Calculations on the reaction Hf(PMe3)2* + 4 F* → Hf vacancy + HfF4(PMe3)2(g) at a top Hf atom (originally bonded to 6 F; already out on the surface, 6.3 Å from its lattice site) on fluorinated monoclinic HfO2(-111), with 18.3 F per nm² (in a rebuilt form of the surface, 1.31 nm² cell) with HSE06-D3(BJ)//r²SCAN+rVV10 (remark: not checked against measurements; a state may be metastable; the surface has many rebuilt forms, and lower ones may exist; the surface is metastable, as it has a lower form) yield a ΔE_des of the etch product of 3.99 eV.